Calculated properties

D1a Ni4W | SevenNet-0 (machine-learned potential) | E_f -0.17 eV/atom
Pt2BaS3 (P41212, No. 92), v_Pt^{0}, 24 atoms/cell | PBE (remark: doubtful: the moment doesn't fit the electron count, so bands are partly filled on this k-mesh) | computed maximum bandgap in the neighbourhood of the Fermi energy 0.968 eV | computed energy gap between occupied and unoccupied states 0.000 eV
(10-10) RbC8 surface (P6/mmm, No. 191), 17.1 Å thick | LDA | average nearest-neighbor distance ⟨d_NN⟩ 1.588 angstrom | slab thickness between the outermost nuclei 17.83 angstrom | shortest interatomic distance d_min 1.417 angstrom
(010) Sc3Li2NaN3Cl3 surface (Cm, No. 8), 15.0 Å thick | PBE | ionization potential 4.73 eV
GaLiAsI (R3m, No. 160), v_As^{0}, 28-atom supercell, elemental reference states | SevenNet-l3i5 (machine-learned potential) | ΔE_f 2.34 eV
TaVC2 (P4/mmm, No. 123) | SevenNet-l3i5 (machine-learned potential) | bulk elastic modulus 318 GPa
AlLuO3 (R3c, No. 161) | PBE0 | computed maximum bandgap in the neighbourhood of the Fermi energy 7.718 eV | computed energy gap between occupied and unoccupied states 7.718 eV
GaBP2 (P3m1), Si substituting for Ga, 1 in 9 | PW91 (remark: doubtful: it includes the strain energy of another functional's geometry) | substitution energy 0.58 eV
(0001) Pb2Mo surface (P6422, No. 181), 12.6 Å thick | PBEsol (remark: doubtful: the cell's symmetry or starting geometry may have kept it from a lower structure) | surface energy per unit area 0.74 J m-2
YCI, v_I^{0} in a sheet, 24-atom supercell, elemental reference states | PBEsol | ΔE_f 2.79 eV
(11-20) CoRh surface (P-6m2, No. 187), 5.3 Å thick | PBE | electron work function 4.54 eV
Ge3Si3N8 (Pm, No. 6), Bi_Si (site 1 of 3), on 1 of 6 sublattice sites | PBE (remark: doubtful: it includes the strain energy of another functional's geometry) | substitution energy 6.87 eV
In2Ga2PSbAs2 (C2) | r2SCAN (remark: doubtful: the gap is so narrow that the bands may be inverted) | average electron effective mass 0.02 m0
Li4SiCPN3 (Amm2, No. 38) | PBEsol | average ε_∞ 3.817
WC-type NbN (P-6m2), (11-20) surface, 7.3 Å film | SevenNet-0 (machine-learned potential) | surface energy per unit area 2.15 J m-2
(100) Al2NiTa surface (I-4m2, No. 119), 5.7 Å thick | PW91 (remark: doubtful: it includes the strain energy of another functional's geometry) | surface energy per unit area 1.90 J m-2